Computed values

PBEsol predicts that Mg at the Σ17 (410)[001] symmetric tilt grain boundary in fcc Cu (1.26 solute atoms per nm²) (remark: the same calculation in r2SCAN missed its lab check) has a solute segregation energy from its most stable site in bulk Cu to the most favourable segregation site (negative for exothermic segregation) of -1.03 eV.